First-principles data

Co$_4$NiSi$_{10}$ (P-1, #2), neutral Ni$_\text{Co}$ (site 2 of 2), relative to the pure elements, supercell of 30 atoms by DFT (r2SCAN) (remark: doubtful: it includes the strain energy of another functional's geometry) → E$_{form}$ -0.14 eV
high-temperature clinopyroxene LiCrSi$_2$O$_6$, neutral v$_\text{Si}$, relative to the pure elements, supercell of 40 atoms by DFT (PBE) → E$_{form}$ 8.71 eV
Ge$_{15}$Si (P3m1, #156), neutral v$_\text{Ge}$ (site 6 of 15), 48-atom supercell, Si-rich conditions by DFT (PBE) → E$_{form}$ 2.43 eV
Ga$_3$AlP$_3$As (P3m1, #156), neutral v$_\text{Ga}$ (next to 3 As and 1 P), relative to the pure elements, supercell of 32 atoms by DFT (r2SCAN) (remark: doubtful) → E$_{form}$ 3.60 eV